Computed values

crystal & system & theory & remark & result \\
\hline
hydroxylated rutile SnO2(110) surface, terminal OH density 4.7 nm⁻² and bridging OH density 4.7 nm⁻² & reaction O-[C3H9Si]* + Hf(NMe2)4 → O-Hf(NMe2)3* + [C3H9Si]NMe2 (Hf(NMe2)4 = tetrakis(dimethylamido)hafnium) at a full inhibitor layer of (dimethylamino)trimethylsilane (bound by SiMe3(NMe2) + H* → SiC3H9* + C2H7N; 2.3 per nm²), surface cell area 1.29 nm², p = 10 Pa & transition-state theory on optB88-vdW//r2SCAN+rVV10 & not checked against measurements; a higher saddle may lie on the way; an unconfirmed saddle; may be too low, as electrons probably enter the slab's coarsely sampled conduction band; other bonds change too; sensitive to the slab's thickness; the true top may be higher; with estimated vibrations & Arrhenius activation energy for reaction from the adsorbed state (250 °C) 1.65 eV; log10 of the forward rate constant from the adsorbed state (s⁻¹) at 250 °C -6.0; log10 of the backward rate constant (s⁻¹) at 250 °C -12.8; lg of the reactive collision probability at the surface at 250 °C -18.1 \\
product state of O-H* + MoO2(acac)2 → O-MoO2(acac)* + Hacac on a-Ta2O5 at 4.7 OH nm⁻² & reaction MoO2(acac)* + H2 → MoHO2* + Hacac, surface cell area 1.27 nm², p = 10 Pa & transition-state theory on optB88-vdW//r2SCAN+rVV10 & not checked against measurements; one patch of a glass that a learned potential made; the precursor's own reaction is doubtful; the reference surface relaxed to a lower form; the slab has a lower form & Arrhenius activation energy for reaction from the adsorbed state (250 °C) 1.38 eV; log10 of the forward rate constant from the adsorbed state (s⁻¹) at 250 °C -2.1; log10 of the backward rate constant (s⁻¹) at 250 °C 4.0; activation energy from the local Arrhenius slope for gaseous product desorption at 250 °C 1.60 eV; common logarithm of k_des in s⁻¹ for the volatile product at 250 °C 3.8; lg of the reactive collision probability at the surface at 250 °C -15.3 \\